First-principles data

formula  space group  system  method  workfunction [eV]
orthorhombic V2Cu  Immm  (011)-oriented surface  r2SCAN  3.57